Calculated properties

Formula; Space group; Theory; Remark; Enthalpy of mixing ΔH_mix from the Pm-3m end members SrCd and CaCd [meV atom⁻¹]
SrCaCd2; Fm-3m; DFT (LDA); doubtful: it includes the strain energy of another functional's geometry; 11.59